formula & space group & method & real part of the dielectric function at 633 nm & ε$_2$ at 633 nm \\
\hline
SnNi$_4$Mg & F-43m & r2SCAN & -8.8 & 14 \\